First-principles data

Calculations on Ge(GeH₃)(OH)F-GeH₃ in an aqueous medium (reactant state, dash marks the bond to be attacked) with ωB97M-V/SMD//B3LYP-D4 yield a Wiberg bond index of the Ge–Ge bond to the leaving group of 0.94, a partial charge on the central Ge from IAO population analysis of 0.97 e, an intrinsic atomic orbital (IAO) charge of the departing germanium of 0.29 e, an E_HOMO of -9.304 eV and an E(LUMO) (may correspond to a diffuse state) of 0.899 eV.
With ωB97M-V/SMD//B3LYP-D4, we obtain for the first intermediate in the aqueous cleavage of the Ge-Ge bond of Ge(OH)-Ge at a corner of a ten-atom cage cut from germanium and capped with H, as on a (111) face (a cluster model of germanium) by HF2⁻ (3 further explicit waters, etchant at 1 mol/L, associative path; at this point: adduct) a Wiberg bond index of the Ge–Ge bond to the leaving group of 0.85, a partial charge on the central Ge from IAO population analysis of 0.58 e, an intrinsic atomic orbital (IAO) charge of the departing germanium of 0.03 e and a Wiberg index of the Ge–F bond just formed of 0.26.
With ωB97M-V/SMD//B3LYP-D4, we obtain for the second transition state in the aqueous cleavage of the Ge-Ge bond of Ge(OH)2-Ge on an edge of a ten-atom cage cut from germanium and capped with H, as on a (100) face (a cluster model of germanium) by HF2⁻ (3 further explicit waters, etchant at 1 mol/L, associative path; at this point: Ge-Ge breaks and H transfer) a Wiberg bond index of the Ge–Ge bond to the leaving group of 0.07, a partial charge on the central Ge from IAO population analysis of 1.37 e and an intrinsic atomic orbital (IAO) charge of the departing germanium of -0.40 e.